DFT results

When W on the C site in 4H-silicon carbide (4H, W on the C(h) site, off-center (interstitial–vacancy-like), q = +3, 1 unpaired electron, no free-carrier scattering, direction-averaged) is calculated with r2SCAN + T-matrix and Boltzmann transport (remark: this method missed its lab check on dopants that give free carriers; the defect's scattering is probably a little low; leaves out scattering by the defect's spin or reorientation; rough, as it's largely extrapolated to long waves), the lattice thermal conductivity at 300 K (1e21 defects/cm³) is 25.8 W/(m K).
When Sb on the Zn site in zinc(II) oxide (charge state +2, 1 unpaired electron, free-carrier scattering neglected, defect concentration 1 × 10²⁰ cm⁻³) is calculated with PBEsol (partly with r2SCAN force constants) + T-matrix and Boltzmann transport (remark: the same calculation in r2SCAN missed its lab check on dopants that give free carriers; the defect's scattering is probably a little low; leaves out scattering by the defect's spin or reorientation), the lattice thermal conductivity at 300 K (perpendicular to c) is 21.5 W/(m K) and the lattice thermal conductivity at 300 K (along c) is 21.8 W/(m K).
When Se on O's site in β-Ga2O3 in C2/m (threefold (two octahedral Ga neighbors) O site, charge +2, Se relaxed off the site, no free-carrier scattering, 1e20 defects/cm³, axes b < c < a) is calculated with HSE06 (partly with r2SCAN force constants) + T-matrix and Boltzmann transport (remark: the same calculation in r2SCAN missed its lab check on dopants that give free carriers; the defect's scattering is probably a little low), the lattice thermal conductivity at 300 K (along a) is 9.60 W/(m K), the lattice thermal conductivity at 300 K (along b) is 13.8 W/(m K) and the lattice thermal conductivity at 300 K (perpendicular to a and b) is 12.6 W/(m K).
When Pt on the Al site in α-aluminum oxide in R-3c (-3 charge state, Pt relaxed off-center, excluding scattering by free carriers, orientationally averaged) is calculated with r2SCAN + T-matrix and Boltzmann transport (remark: this method missed its lab check on dopants that give free carriers; the defect's scattering is probably a little low; may not be converged in the phonon mesh; rough, as it's largely extrapolated to long waves), the lattice thermal conductivity at 300 K (1e21 defects/cm³) is 6.80 W/(m K).
We ran PBEsol (partly with r2SCAN force constants) + T-matrix and Boltzmann transport on a C interstitial in β-silicon nitride (q = -2, defect density 1×10²⁰ cm⁻³, without phonon-carrier scattering, orientational average) (remark: the same calculation in r2SCAN missed its lab check on dopants that give free carriers; the defect's scattering is probably a little low; this method makes the pure crystal's conductivity far too high) and found that its lattice thermal conductivity at 300 K (with only the defect's force-constant change, as if it had no mass) is 76.4 W/(m K).
We ran HSE06 (partly with r2SCAN force constants) + T-matrix and Boltzmann transport on a Fe interstitial in cubic diamond (carbon) (q = +2, defect density 1×10²⁰ cm⁻³, without phonon-carrier scattering) (remark: the same calculation in r2SCAN missed its lab check on dopants that give free carriers; from a small supercell, whose images affect the defect strongly) and found that its lattice thermal conductivity at 300 K (free paths limited by boundaries to 20 nm) is 55.8 W/(m K), its lattice thermal conductivity at 300 K (free paths limited by boundaries to 100 nm) is 122 W/(m K) and its lattice thermal conductivity at 300 K (free paths limited by boundaries to 1000 nm) is 182 W/(m K).